Calculated properties

ZnNiRhSc [F4̄3m] was studied in BLYP, where its cell volume per atom equals 15.2 Å³ per atom.
Mg₂RbKP₂ [P4mm] was studied in N12-SX, where its calculated band gap equals 2.41 eV.
Ba2Rh [Fm-3m] was studied in optB88-vdW, where its near-Fermi-level density of states (DOS, window half-width ≈ 0.2 eV) equals 0.736 states/eV per atom and its avg. Fermi velocity vF equals 4.600 10⁵ m/s.
Sn₄Cu₂Ni [C2/m] (+2% uniaxial strain along [001]) was studied in r2SCAN (remark: without LO-TO splitting), where its highest optical phonon frequency at Γ equals 225 1/cm.